First-principles data

r2SCAN with a full core hole predicts that an O atom (of a hydroxyl; neighbours Zn at 2.07 Å (which has 4 O), In at 2.16 Å (5 O), In at 2.20 Å (6 O); H at 0.966 Å; 0.97 Å from the defect) at interstitial H (charge +1; as a hydroxyl; nearest metals Zn at 2.5 Å, Zn at 2.6 Å, In at 2.6 Å, In at 2.6 Å and Zn at 2.8 Å) in In-Zn-O in the amorphous phase (In:Zn at. ratio 1:2) (1 eV broadening, energy scale calibrated to ZnO's measured peak) (remark: not checked against measurements; a learned potential made the glass) has an oxygen K-edge photoabsorption cross section at peak 1 of 2 of 1.14 Mb and an oxygen K-edge photoabsorption cross section at peak 2 of 2 of 0.96 Mb.